First-principles data

Calculations on the band of the O-H stretch of weakly hydrogen-bonded OH bonded to Si (the higher in wavenumber of 2 such; 3 modes per cell) at the reacting site before the step O-H* + Hf(OiPr)4 → O-Hf(OiPr)3* + iPrOH on (101)-oriented alpha-cristobalite SiO2 with 4.9 Q3 Si-OH surface sites per nm² (1.6 nm² surface cell) with DFT-PBEsol (remark: not checked against measurements) yield an infrared intensity per cell for polarization perpendicular to the surface of 4.0 km/mol.

With r2SCAN+rVV10, we obtain for the band of the symmetric Si-Cl stretch of Cl bonded to Si (mixed with the motion of the slab's own bonds; Si-Si stretch of Si bonded to three Cl and Si; the lower in wavenumber of 2 such; one mode per cell) at the reacting site after the step SiCl4(g) → SiCl3* + Cl* (at two bonded surface atoms (bare Si and bare Si)) on otherwise H-saturated Si(110) surface (1.3 nm² surface cell) (remark: not checked against measurements; the product may have lower forms; less sure, as it couples to atoms that were held) an infrared intensity per cell for polarization perpendicular to the surface of 2.6 km/mol.